Boltzmann equation in r2SCAN gives Cu6 Nb1 Ta1 Te8 (space group F-43m, cubic) (temperature: 300) a direction-averaged lattice contribution to the thermal conductivity at 300 K from Boltzmann transport theory at the r2SCAN level of 4.39 W m-1 K-1, a κ_lat along the lowest-conductivity axis (T = 300 K, BTE, r²SCAN) of 4.39 W m-1 K-1, a max-to-min anisotropy ratio of the phonon thermal conductivity at 300 K from r²SCAN BTE calculations of 1.00, a mean relative phonon linewidth at 300 K (BTE, r2SCAN) of 1.13 % and a coherence fraction κ_C/(κ_P + κ_C) at 300 K from r2SCAN BTE calculations of 1.55 %.
DFT (PBEsol) gives the N1 Rh1 Ru1 Y4 Zr1 (30-1) surface (space group C2, monoclinic) a work function φ of 3.17 eV.